Calculated properties

Calculations on SnNb3Se6Te2 in P3m1 (P = 4.5 GPa) with rev-vdW-DF2 yield a computed band gap of 0.00 eV.
Calculations on Hg3CdSe2Te2 in R3m with PBEsol yield a computed band gap of 0.00 eV.
Calculations on V2Cr2Al5 in Immm (ε_biax = +2% in the (001) plane) with PBEsol yield a computed band gap of 0.00 eV.
Calculations on VPt8 in I4/mmm with WC yield a computed band gap of 0.00 eV.
With PBEsol, we obtain for Ta2PtNiCu2Al2 in P-4m2 a computed band gap of 0.00 eV.
With r²SCAN, we obtain for Sc3RhPd2Ga3 in P-62m a computed band gap of 0.00 eV.
With MN12-SX, we obtain for In2Ga2AlSb5 in C222 a computed band gap of 0.47 eV.
With AM05, we obtain for ZrNi3Ge2Si2 in Pm a computed band gap of 0.00 eV.